TaNbAgCl₁₂ [P1, #1]
functional: rVV10
formation energy per atom: -1.31 eV atom⁻¹

Ca₄N₂HCl [R-3m, #166]
functional: DFT-r2SCAN
formation energy per atom: -1.39 eV atom⁻¹

KZn₂BSe₃Cl₂ [R32, #155]
functional: SevenNet-0 (machine-learned potential)
remark: doubtful: it relaxed to a cell whose proportions differ from the given one's by over 8%
formation energy per atom: -0.85 eV atom⁻¹

TaIr [P4/mmm]
functional: AM05
formation energy per atom: -0.59 eV atom⁻¹

InSn [Pm-3m]
functional: DFT-HSE06
remark: doubtful: it includes the strain energy of another functional's geometry
formation energy per atom: 0.10 eV atom⁻¹

Mg₃Cu₄Al [P4/mmm, #123]
functional: DFT-PBEsol
formation energy per atom: -0.11 eV atom⁻¹

Tl3NbO4 [Imm2]
functional: MACE-MPA-0 (machine-learned potential)
formation energy per atom: -1.67 eV atom⁻¹

AuGaSe₂ [P4₂/m, #84]
functional: PBEsol+D3
formation energy per atom: -0.20 eV atom⁻¹

BaLaCoO₄ [I4mm, #107]
functional: DFT-r2SCAN
formation energy per atom: -2.61 eV atom⁻¹

Rb₄TlBr₅ [I4, #79]
functional: DFT-PBEsol
formation energy per atom: -1.67 eV atom⁻¹

Sn₂TiSe₆ [R-3, #148]
functional: DFT (LDA)
remark: doubtful: it includes the strain energy of another functional's geometry
formation energy per atom: -0.52 eV atom⁻¹

KSi [P3m1, #156]
functional: MACE-MPA-0 (machine-learned potential)
remark: doubtful: it includes the strain energy of another functional's geometry
formation energy per atom: 0.05 eV atom⁻¹

RbBa₂SbO [P4/mmm, #123]
functional: MACE-MPA-0+D3(BJ) (machine-learned potential)
formation energy per atom: -1.51 eV atom⁻¹

Sc₃AuGa₂AlGe₂ [Amm2, #38]
functional: DFT-r2SCAN
formation energy per atom: -0.69 eV atom⁻¹

Sr₂GaGe [Amm2, #38]
functional: PET-MAD-S 1.6 (machine-learned potential)
formation energy per atom: -0.65 eV atom⁻¹

CuPt-ordered In2AsSb [R3m]
functional: DFT (LDA)
formation energy per atom: -0.12 eV atom⁻¹

NiTaP₂ [P6₃/mmc, #194]
functional: SevenNet-l3i5 (machine-learned potential)
formation energy per atom: -0.64 eV atom⁻¹

BaFeSO [P21/m]
functional: DFT-PBEsol
remark: doubtful: it relaxed to a cell whose proportions differ from the given one's by over 8%
formation energy per atom: -1.63 eV atom⁻¹

LiNbF6 [Fm-3m]
functional: SevenNet-l3i5+D3(BJ) (machine-learned potential)
formation energy per atom: -3.09 eV atom⁻¹

W4SiGe7 [Imm2]
functional: PET-OMAD-S (machine-learned potential)
formation energy per atom: -0.08 eV atom⁻¹

CaMo₂O₄ [I4₁/amd, #141]
functional: AM05
remark: doubtful: it includes the strain energy of another functional's geometry
formation energy per atom: -1.94 eV atom⁻¹

Cd₅S₂SeTe₂ [R3m, #160]
functional: rMS-RPBEl
remark: doubtful: it includes the strain energy of another functional's geometry
formation energy per atom: -0.48 eV atom⁻¹

Cd₄Zn₄S₇Se [P3m1, #156]
functional: DFT-PBEsol
formation energy per atom: -0.69 eV atom⁻¹

I₄BrCl [C2, #5]
functional: PET-OMat-S+D3(BJ) (machine-learned potential)
remark: doubtful: it relaxed to a cell whose proportions differ from the given one's by over 8%
formation energy per atom: -0.51 eV atom⁻¹